First-principles data

formula & case & functional & remark & log10 k$_{∞}$ (s⁻¹), upper bound, 200 °C & log10 k$_{∞}$ (s⁻¹), upper bound, 300 °C & log10 k$_{∞}$ (s⁻¹), upper bound, 400 °C \\
\hline
gas-phase reaction [BeMe2]2 → 2 BeMe2 & - & a collision-limit estimate on r2SCAN-D4//PBE0-D3(BJ) & not checked against measurements & 9.0 & 10.5 & 11.5 \\
gas-phase reaction Fe(PF3)3 → Fe(PF3)2 + PF3 & - & a collision-limit estimate on ωB97M(2)//PBE0-D3(BJ) & not checked against measurements & -1.3 & 2.4 & 4.9 \\
gas-phase reaction NbF5(NHMe2) → NbF5 + HNMe2 & - & a collision-limit estimate on PBE0-D3(BJ) & not checked against measurements & 4.6 & 7.0 & 8.7 \\
gas-phase reaction B(NiPr2)3 → B(NiPr2)2 + NiPr2 & - & a collision-limit estimate on ωB97M(2)//PBE0-D3(BJ) & not checked against measurements & -21.0 & -13.4 & -8.0 \\
gas-phase reaction TiCl3(OSiH3) → TiCl2(OSiH3) + Cl & - & a collision-limit estimate on ωB97M(2)//PBE0-D3(BJ) & not checked against measurements & -24.7 & -17.3 & -12.1 \\
gas-phase reaction Si(NMe2)3(OEt) → Si(NMe2)3 + OEt & - & a collision-limit estimate on CCSD(T)//PBE0-D3(BJ) & not checked against measurements & -35.6 & -25.7 & -18.7 \\
gas-phase reaction PtMe2(cod) → PtMe2 + cod & cod: 1,5-cyclooctadiene & a collision-limit estimate on PBE0-D3(BJ) & not checked against measurements & -5.6 & -1.1 & 2.0 \\
gas-phase reaction [GaCl2(NMe2)]2 → 2 GaCl2(NMe2) & - & a collision-limit estimate on ωB97M(2)//PBE0-D3(BJ) & not checked against measurements & -6.1 & -1.5 & 1.7 \\